Formula, Space group, System, Functional, Remark, Result
Ir(CH2CHCH2)3 adsorbed on Al/Ir-terminated IrAl(110), -, -, optB88-vdW//rev-vdW-DF2, the same calculation in rev-vdW-DF2 missed its lab check on binding energies, Gibbs adsorption energy within the harmonic approximation at 200 °C and 10 Pa 0.64 eV; Gibbs adsorption energy within the harmonic approximation at 300 °C and 10 Pa 0.93 eV; Gibbs adsorption energy within the harmonic approximation at 400 °C and 10 Pa 1.22 eV
gas-phase reaction SiCl(CH3)3 + cyclo[OSiH2OSiH2OSiH2] → Si(CH3)3(OSiH2OSiH2OSiH2Cl), -, second reactant: a molecular model of a siloxane ring of three Si; surface modeled: silica, r²SCAN-D4//ωB97X-D3(BJ), not checked against measurements, H(products) − H(reactants) at 298 K -22.6 kJ mol⁻¹
a-SiO2 (4.1 OH/nm²), -, "C atom (in C11H24N3Zr; bonded to 3 H and N; C-N 1.44 Å; one of 2 alike) of reacted ZrCp(NMe2)3 (turned into C11H24N3Zr (with H from the slab, on O)), 0.69 nm⁻² coverage", r²SCAN ΔSCF on r²SCAN+rVV10 geometries, "its lab check passed, but had no case like this; one small patch, and a learned potential made the glass; the surface is metastable, as it has a lower form; other products may be lower", carbon 1s ionisation energy referred to the adsorbate-free surface's vacuum level after calibration against a single measured line 290.40 eV
gaseous PCl4, -, -, PBE0-D3(BJ), -, μ 0.68 D; HOMO level -6.89 eV; theoretical HOMO-LUMO energy gap 2.85 eV; zero point energy 15.8 kJ mol⁻¹; entropy at 298 K and standard pressure 362 J/(mol K); harmonic frequency of the mode with the highest IR intensity 399 cm^-1
a-Al2O3 (7.2 OH/nm²), -, "MoCl5 adsorbed on a full inhibitor layer of hexanethiol (bound by HexSH + OH* → C6H13S* + H2O; 4.5 per nm²), less one molecule per cell,, cell footprint 1.11 nm²", r²SCAN+rVV10, one patch of a glass that a learned potential made; the slab has a lower form, nearest-neighbour distance from the molecule's Cl to inhibitor H 2.67 Å; z-position of the precursor Mo relative to the top heavy atom of the undisturbed layer -2.8 Å; total Bader charge of the adsorbed molecule -0.31 e
initially clean w-ZnO(10-10) after exchanging 6.0 O per nm² for 2 Cl each, -, "reaction O(surface) + 2 HCl(g) → 2 Cl(surface) + H2O(g), simulation cell with a 1.34 nm² cross-section parallel to the surface", r²SCAN+rVV10, not checked against measurements, average ΔE of reaction over the coverage range from zero to the present coverage -2.35 eV; average ΔE of reaction over the coverage range from 4.5 per nm² to the present coverage -2.26 eV
gas-phase reaction Al(CH3O)(CH3)2 → AlH(CH3)2 + HCHO, -, -, r²SCAN+rVV10//PBE0-D3(BJ), the same calculation in ωB97M-V missed its lab check, 298 K enthalpy of reaction 236.9 kJ mol⁻¹
MoC, P-6m2, -, DFT-r2SCAN, -, mean net Bader charge per Mo atom 1.34 e; mean net Bader charge per C atom -1.34 e
SiH3N(CH3)2 adsorbed on the N(CH3)2-precovered Si-terminated CoSi2(111) surface (3.6 N(CH3)2/nm²), -, 1.12 nm² of surface per periodic cell, r²SCAN+rVV10//rev-vdW-DF2, the same calculation in rev-vdW-DF2 missed its lab check on clean surfaces, adsorption energy E_ads (negative = bound) -0.50 eV
c-Si, -, "Zn at a substitutional site paired with Zn at a substitutional site, charge +1, spin 1/2, about C2h symmetry, nucleus: Zn with 3 Si at 2.37 to 2.41 Å and 1 Zn at 2.77 Å, part of the defect, 2.37 Å from the atom with the most spin, mean of 2 alike", DFT-HSE06, probably depends on the cell's size; sensitive to the k-mesh; the isotropic part lacks core polarization, zinc-67 hyperfine interaction along the principal axis of weakest coupling -6.29 MHz; ⁶⁷Zn principal hyperfine coupling constant (intermediate in magnitude) -20.5 MHz; principal component of A(⁶⁷Zn) with the largest absolute value -23.1 MHz
AlF + I⁺ + 2e⁻ channel in the electron ionization of gas-phase AlFI, -, -, r²SCAN-D4//ωB97X-D3(BJ), not checked against measurements, reaction threshold energy from thermochemistry at 0 K 12.19 eV
gaseous NHCl2⁺, -, "doublet, cation of: dichloroamine", ωB97X-D3(BJ), -, harmonic vibrational frequency of mode 1 of 6 (ascending order) 341 cm^-1; harmonic vibrational frequency of mode 2 of 6 (ascending order) 431 cm^-1; harmonic vibrational frequency of mode 3 of 6 (ascending order) 811 cm^-1; harmonic vibrational frequency of mode 4 of 6 (ascending order) 946 cm^-1; harmonic vibrational frequency of mode 5 of 6 (ascending order) 1386 cm^-1; harmonic vibrational frequency of mode 6 of 6 (ascending order) 3480 cm^-1
MoO2Br2 + cyclo-(OSiH2OSiH2) → MoO2(OSiH2OSiH2Br)Br transition state (gas phase), -, singlet path; second reactant: a molecular model of a siloxane ring of two Si; surface modeled: silica, ωB97X-D3(BJ), -, imaginary frequency magnitude 125 cm^-1; Hirshfeld fragment charge (first reactant) 0.10 e
reaction MoFCl2⁺(g) → MoFCl⁺(g) + Cl(g), -, -, ωB97M-V//ωB97X-D3(BJ), not checked against measurements, ΔE of dissociation at 0 K 3.62 eV
wurtzite GaN, -, "interstitial H, using elemental reference phases for the atomic chemical potentials", rev-vdW-DF2 with HSE06 band edges, not checked against measurements, ΔHf (EF = E_VBM + Eg/2) 1.11 eV; lowest-formation-energy charge state at midgap 1 e
post-reaction complex for the gas-phase ligand metathesis In(CH3)3 + AlH3 → InH(CH3)2 + AlH2(CH3), -, total electron spin 0, ωB97X-D3(BJ), -, interatomic distance R(In-C) for the bond cleaved during the reaction 4.04 Å; In–C Mayer BO (bond cleaved in the reaction) 0.00; interatomic distance R(Al-H) for the bond cleaved during the reaction 1.73 Å; Al–H Mayer BO (bond cleaved in the reaction) 0.58; indium–hydrogen distance for the bond that the reaction forms 1.96 Å; In-H Mayer bond order (bond formed by the reaction) 0.35
amorphous InGaZnO4 (cooled at 3 K/ps), -, "O atom (bonded to 2 In, 1 Ga and 1 Zn; 3.30 Å from the defect) at an O vacancy (charge 0; the missing O was bonded to 1 In, 1 Ga and 1 Zn; nearest metals In at 1.7 Å, Zn at 2.0 Å, Ga at 2.1 Å, Zn at 2.8 Å and Ga at 3.1 Å)", HSE06 on r²SCAN geometries, such values missed their lab check; a learned potential made the glass; it may ionize in a larger cell, oxygen-17 quadrupolar coupling C_Q -3.34 MHz
2H-WSe2 (space group P63/mmc) with Nb replacing 3.12% of the W atoms (5.0×10²⁰ cm⁻³), -, "bulk layered structure, periodically repeated neutral impurities, r2SCAN+rVV10 lattice of the pure host, spin-orbit coupling not included", TASK on r²SCAN+rVV10 geometries, not checked against measurements; the sampled k-points may miss some valleys, hole Fermi energy measured down from the top of the valence band 0.234 eV; conduction band minimum relative to the Fermi level 1.591 eV
the gas-phase dissociation RhCl(NH2) → Rh(NH2) + Cl, -, -, CCSD(T)//ωB97X-D3(BJ), not checked against measurements; a ground state's spin is unsure, ΔE_diss(0 K) 3.49 eV
Ga2O3 (amorphous), -, "O atom (bonded to 3 Ga at 1.84 to 1.90 Å), quenched, defect-free, sample ID 2", r²SCAN with semicore states, such values missed their lab check; a learned potential made the glass, oxygen-17 quadrupolar coupling C_Q 4.27 MHz
LiNbO3, R3c, "LiNbO3-type structure, in uniaxial strain normal to (0001), lateral lattice held", DFT-r2SCAN, past the first instability in r2SCAN, "lowest normal-mode frequency of a small supercell at tensile strain ε = 12% (centre-of-mass translations omitted, negative for an unstable mode) 2.50 THz; lowest normal-mode frequency of a small supercell at tensile strain ε = 15% (centre-of-mass translations omitted, negative for an unstable mode) 1.71 THz"
"hydroxylated monoclinic HfO2(-111) bearing 2.3 μ1-OH, 2.3 bridging OH and 2.3 H2O per nm²", -, "etch step *Hf + *OH + HF(g) + HF(g) → *Hf-F + HF(g) + H2O(g) (HF turning OH into H2O, with a second HF as the proton's relay), simulation cell with a 1.31 nm² cross-section parallel to the surface", ωB97M-V//r²SCAN+rVV10, not checked against measurements; the product is barely a minimum, "reaction energy from the separated reactants to the adsorbed products, before desorption -2.29 eV"
"Ru(0001), with a quarter layer of O in hcp hollows (2×2)", -, "surface Ru atom (bonded to H and 9 Ru; 1.2 Å below the adsorbate-free surface's top heavy atom) beside intact adsorbed butanal, coverage 0.99 per nm²", r²SCAN+rVV10, -, bonded Ru–H distance 1.93 Å; minimum bond distance r_min(Ru–Ru) 2.57 Å; max. Ru-Ru bond distance 2.74 Å
the aqueous cleavage of the Si-O bond of SiF3-OSiH3 (a cluster model of SiO2) by water (helped by H2PO4⁻), -, "3 further explicit waters, etchant at 1 mol/L, associative path", PBE0-D3(BJ)/SMD//B3LYP-D4, "this method missed its lab check; in ωB97M-V/SMD it lies below a neighboring minimum, so is no barrier from that side", "TS2 free energy vs. free reactants (2 H transfers, 25 °C) -1.9 kJ mol⁻¹; Gibbs free energy of TS3 (H transfer) relative to the separated reactants at 25 °C 8.6 kJ mol⁻¹"
bare Mo(110), -, "reaction Ru(EtCp)(dmpd) → Ru(EtCp)* + dmpd* (Ru(EtCp)(dmpd) = (2,4-dimethylpentadienyl)(ethylcyclopentadienyl)ruthenium), 1.12 nm² cell", r²SCAN+rVV10, this method missed its lab check on barriers; a higher saddle may lie on the way; crowded by its periodic images; the adsorbed molecule has a nearly broken bond, transition-state energy relative to the adsorbed state 0.89 eV
"Yb-doped layered hexagonal AlN (25% of cation sites, layers held flat)", -, "stress-free, Al36Yb12N48 SQS supercell, one configuration", DFT-r2SCAN, not checked against measurements, unit-cell edge length a 3.443 Å; unit-cell dimension along the c axis 4.416 Å
sinoite (Si2ON2), -, "Nb substituting for Si, using elemental reference phases for the atomic chemical potentials", DFT-HSE06, a hybrid suits this metal reservoir poorly; not checked against measurements, ΔHf (EF = E_VBM + Eg/2) 2.83 eV; lowest-formation-energy charge state at midgap 0.00 e; formation energy E_f of the defect with charge +1 for a Fermi level at the top of the valence band -0.31 eV; formation energy E_f of the defect with charge 0 for a Fermi level at the top of the valence band 2.83 eV; formation energy E_f of the defect with charge -1 for a Fermi level at the top of the valence band 7.52 eV; formation energy E_f of the defect with charge -2 for a Fermi level at the top of the valence band 13.20 eV
amorphous oxide with a metal composition of In:Ga:Zn = 10:1:1, -, "O atom (neighbours Zn at 1.97 Å (which has 4 O), In at 2.09 Å (5 O), In at 2.20 Å (6 O), In at 2.20 Å (6 O)), quenched, defect-free, sample ID 2", DFT-r2SCAN, not checked against measurements; a learned potential made the glass, "O 1s binding energy shift without final-state effects, relative to the O average in the defect-free film 0.57 eV"
"antipolar orthorhombic (Pbca) ZrO2 with Ga on 6.25% of the cation sites, Sc on 6.25% of the cation sites and compensating vacancies on 3.12% of the O sites", -, "stress-free, one quasi-random Zr28Ga2Sc2O62 cell", DFT-PBEsol, not checked against measurements, shortest edge length of the pseudo-cubic unit cell 5.030 Å; median of the three pseudocubic lattice parameters 5.065 Å; longest pseudocubic lattice constant 5.201 Å
aqueous-phase oxidative attack of H2O2 on the Ge–Ge bond of a GeH(GeH3)2-GeH3 cluster representing germanium, -, "3 extra explicit waters, c(etchant) = 1 mol/L, oxidation in one step", ωB97M-V/SMD//B3LYP-D4, "this method missed its lab check; B3LYP-D4 and ωB97M-V disagree, so the saddle may be misplaced; probably too high, as this functional overestimates saddles with a long O-O bond; ωB97M-V's barriers for Ge and SiGe are far above those from measured etch rates", gas-phase electronic contribution to the activation free energy at 25 °C 78.2 kJ mol⁻¹; contribution of implicit solvation to the free energy of activation at 25 °C 50.7 kJ mol⁻¹; zero-point energy contribution to the Gibbs free energy of activation at 25 °C -2.4 kJ mol⁻¹; thermal enthalpy term ΔH‡_therm of the Gibbs energy of activation at 25 °C 1.4 kJ mol⁻¹; contribution of the entropy of activation to ΔG‡ at 25 °C (−TΔS‡) 50.9 kJ mol⁻¹
the aqueous cleavage of the Ge-O bond of Ge(OH)F2-OGe(OH)3 (a cluster model of GeO2) by H3PO4, -, "3 further explicit waters, etchant at 1 mol/L, associative path", ωB97M-V/SMD//B3LYP-D4, this method missed its lab check, "Int3 adduct free energy vs. free reactants (25 °C) -7.3 kJ mol⁻¹; G_rel of the 4th intermediate (adduct, 25 °C, separated reactants as reference) 4.7 kJ mol⁻¹; ΔG of TS5 (Ge–O cleavage) vs. separated reactants at 25 °C 9.1 kJ mol⁻¹; Gibbs free energy of the product complex relative to the separated reactants at 25 °C 0.0 kJ mol⁻¹"
(111) surface of iridium with 25% of its fcc hollows occupied by oxygen in a 2×2 superstructure, -, "N atom (bonded to 2 C and Si; one of 2 alike) of intact adsorbed SiMe2(NMe2)2, 0.98 nm⁻² coverage", r²SCAN on r²SCAN+rVV10 geometries, -, "ground-state QTAIM charge of N -1.54 e; N Bader charge (core-hole state, incl. hole charge) -1.35 e; Bader electrons gained by the adsorbate upon core-hole creation (overestimates the charge transfer) 0.53"